{"compound": "missing oxygen atom in an amorphous InGaZnO4 network quenched at 270 K/ps", "system": "site-averaged, N = 4, O-site neighbors: 1 In, 1 Ga, 1 Zn", "method": "hybrid DFT (HSE06)", "remark": "a learned potential made the glass; not checked against measurements", "lowest single-step vacancy migration energy, charge state +2 [eV]": 0.65}
{"compound": "interstitial molecular N2 in amorphous In-Ga-Zn-O with In:Ga:Zn of 4:1:1", "system": "averaged over void-adjacent sites", "method": "HSE06 (relaxed in HSE06)", "remark": "a learned potential made the glass; not checked against measurements; a lower hop is often missed; one hop doesn't show how mobile it is", "minimum energy barrier for one N2 hop to another site at charge 0 [eV]": 1.92}
{"compound": "an O vacancy in amorphous In-Ga-Zn oxide (In:Ga:Zn = 2:1:2)", "system": "mean over 3 sites with 1 In + 1 Ga + 1 Zn around the O site", "method": "hybrid DFT (HSE06)", "remark": "a learned potential made the glass; not checked against measurements", "lowest single-step vacancy migration energy, charge state +2 [eV]": 0.84}
{"compound": "interstitial H in amorphous Sn-Zn oxide (Sn:Zn = 1:1)", "system": "mean over sites", "method": "DD-PBE0", "remark": "a learned potential made the glass; not checked against measurements; only 5 of 18 sites gave a value; in r2SCAN it would probably ionise first at most sites; a larger cell would probably lower r2SCAN's barrier at some sites", "ΔE‡ of the lowest-barrier hop from H on metal to hydroxyl, defect charge -1 [eV]": 0.80}
{"compound": "oxygen vacancy in amorphous In–Sn–Zn–O (In:Sn:Zn = 3:1:2)", "system": "average of 3 sites, O surrounded by 3 In + 1 Zn", "method": "hybrid DFT (HSE06)", "remark": "a learned potential made the glass; not checked against measurements", "lowest single-step vacancy migration energy, charge state +2 [eV]": 0.65}
{"compound": "interstitial F in amorphous In-Ga-Zn oxide (In:Ga:Zn = 5:1:6)", "system": "mean over sites", "method": "DD-PBE0", "remark": "a learned potential made the glass; not checked against measurements; a lower hop is often missed; one hop doesn't show how mobile it is", "smallest single-hop migration energy barrier for F at charge -1 [eV]": 0.92}
{"compound": "a-In-Sn-O (In:Sn = 1:1) containing an H_i defect", "system": "per-site values, averaged", "method": "HSE06 (relaxed in HSE06)", "remark": "a learned potential made the glass; not checked against measurements; in r2SCAN it would probably ionise first at some sites; a larger cell would probably lower r2SCAN's barrier at some sites", "easiest single-hop barrier for hydrogen migration among the metal cations, charge state -1 [eV]": 0.82}